Calculated properties

[B3LYP-D4/C-PCM] first intermediate in the aqueous cleavage of the Hf-O bond of Hf(OH)3-OHf(OH)3 (a cluster model of HfO2) by HO2⁻ (keeping its O-O bond), 3 further explicit waters, etchant at 1 mol/L, a path on which the metal first binds the new group; at this point: with the bond whole and a new group other than water on the metal: d(Hf–O) for the bond to the leaving group = 2.199 Å